r²SCAN run on Cd8Zn3OsTe12 (P1, triclinic) finished: mass per unit volume = 5.96 g/cc, E_compound − E_competing phases = 142 meV per atom, crystal binding energy relative to isolated atoms = 2.40 eV atom⁻¹
PET-MAD, on structures that it relaxed and DFT didn't run on Hf4CuGe4 (C2/m), (11-2) surface (remark: on (11−2), O next to Hf, H to Ge and Hf) finished: MLIP activation barrier Ea for dissociation of adsorbed H2O at MLIP-optimized geometries = 0.62 eV, transition-state energy for H2O dissociation (MLIP energies and geometries) = -0.50 eV
r²SCAN run on Cu7Be (Fm-3m) finished: mass per unit volume = 8.50 g/cc, E_compound − E_competing phases = 35 meV per atom, crystal binding energy relative to isolated atoms = 3.88 eV atom⁻¹, electronic density of states at the Fermi level N(EF) = 0.32 per eV per atom
r²SCAN run on LaAl (Cmcm, orthorhombic) finished: mass per unit volume = 5.19 g/cc, E_compound − E_competing phases = -20 meV per atom, crystal binding energy relative to isolated atoms = 4.23 eV atom⁻¹, electronic density of states at the Fermi level N(EF) = 0.35 per eV per atom [observed: density 5.145 g/cm³ (X-ray density)]
DD-r2SCANH with spin-orbit coupling run on LaGaTeO6 (P-31c, trigonal) finished: theoretical energy band gap = 6.69 eV
r²SCAN run on Ag18MnN6Se5O18 (P1), (111) surface finished: surface energy = 0.49 J m⁻²
r2SCAN+rVV10 run on MgMnTe2 (1 1 2) surface (P-4m2, tetragonal) finished: ionization energy = 5.85 eV
r2SCAN+rVV10 run on Ag18Bi5WSe18 (P3) finished: net spin moment = 0.00 μB per atom
r²SCAN run on ZrCoGa (P-62m) finished: root mean square Fermi velocity = 2.47 10⁵ m/s, Drude plasma frequency for E ∥ a = 2.08 eV, b-axis plasma frequency = 2.08 eV, c-axis plasma frequency = 3.15 eV
r2SCAN with independent particles and HSE06's gap, where absorption reaches 1 per μm run on Cu2MgSnS4 (I-42m, tetragonal), gap: HSE06, wavelength: 589, thickness: 500 finished: E(α = 1 μm⁻¹) = 1.61 eV
band alignment in G0W0 (on r2SCAN's bands) run on NaCaBr3 (R-3), (0001) surface finished: ionisation potential of the most stable crystal face from one-shot GW = 10.48 eV, E_vac − E_CBM (G_0W_0) = 3.04 eV
r2SCAN+rVV10 run on Y6Ga3O2 (I4/mmm), (001) surface finished: workfunction = 2.85 eV
r2SCAN+rVV10, against HSE06's band edges run on Cd3ZnTe4 (I-42m), Sn on Te's site finished: donor transition level below the conduction band minimum = 1.05 eV, acceptor charge transition level referenced to the VBM = 0.80 eV, deepest defect level measured from the nearest band edge = 0.80 eV
r2SCAN+rVV10 run on Ge2As2Se5 (P-3m1, trigonal) finished: equilibrium crystal shape (ECS) elongation = 1, equilibrium morphology flatness = 1.78, area fraction of the dominant facet family in the Wulff shape = 40 %, average surface energy of the equilibrium crystal shape = 0.258 J m⁻², formation energy E_f of 5 nm NPs = -0.079 eV atom⁻¹, particle sphericity from the Wulff construction = 0.88
an optimally tuned hybrid (PBE-based) run on La3ScO6 (R-3) finished: tuned short-range exact-exchange mixing parameter = 24.1 %, spread of the Wannier function used for tuning = 1.44 Å²
r²SCAN run on Zr5TiN6 (C2/m) finished: G = 159 GPa, Young modulus = 398 GPa
r²SCAN run on Mg2InSbN4 (Pmn21, orthorhombic), H_i defect finished: change in cell volume induced by one extra hydrogen atom = 12.3 Å3, change in total magnetic moment of the cell on adding one H atom = 0.00 Bohr magnetons
r²SCAN run on Ta3W2Os (Cmmm), (021) surface finished: surface energy = 3.53 J m⁻²
r²SCAN run on SrRhPtSn2 (1 0 2) surface (P4/nmm, tetragonal) finished: surface energy = 1.03 J m⁻²
r²SCAN run on La(CN2)F (Cmcm) finished: atomic volume = 13.3 Å³ per atom
PBEsol run on PrAl2Si2 (10-11) surface (P-3m1, trigonal) finished: surface energy = 0.85 J m⁻²
r²SCAN run on Ta3GaC (Cmcm, orthorhombic) finished: mass per unit volume = 14.23 g/cc, E_compound − E_competing phases = 4 meV per atom, crystal binding energy relative to isolated atoms = 7.42 eV atom⁻¹, electronic density of states at the Fermi level N(EF) = 0.38 per eV per atom
r²SCAN run on NbNi2Al5 (I4/mmm, tetragonal) finished: net spin moment = 0.00 μB per atom
r²SCAN run on Ni3AuSi6 (R-3m, rhombohedral) finished: atomic volume = 13.7 Å³ per atom
r2SCAN+rVV10 run on RbLiSnO2 (C2/m) finished: mass per unit volume = 4.19 g/cc, E_compound − E_competing phases = 94 meV per atom, crystal binding energy relative to isolated atoms = 3.97 eV atom⁻¹
PBEsol run on Nb2MoB2 (P4/mbm, tetragonal) finished: net spin moment = 0.00 μB per atom
r2SCAN+U run on Y7Mn8ScTe8O48 (P-1, triclinic) finished: ΔEf = -2.27 eV atom⁻¹
r²SCAN run on Na2Sb4O11 (R-3c, rhombohedral) finished: ΔEf = -1.64 eV atom⁻¹
r²SCAN run on ScNb4C4 (I4/m, tetragonal) finished: G = 158 GPa, Young modulus = 384 GPa
r²SCAN run on Ni3In2Se2 (R-3m) finished: atomic volume = 17.2 Å³ per atom
r²SCAN run on Ta3Ga2 (P4/mbm, tetragonal) finished: equilibrium crystal shape (ECS) elongation = 1, equilibrium morphology flatness = 1.01, area fraction of the dominant facet family in the Wulff shape = 58.7 %, average surface energy of the equilibrium crystal shape = 2.50 J m⁻², formation energy E_f of 5 nm NPs = -0.044 eV atom⁻¹, particle sphericity from the Wulff construction = 0.96
a model fitted to full electron-phonon transport (PBEsol, on bands fitted to HSE06's) run on Ga3AlP4 (I-42m), carriers: electrons finished: maximum n-type power factor (direction-averaged, from a model fitted to full matrix elements) = 38 μW/(cm K²)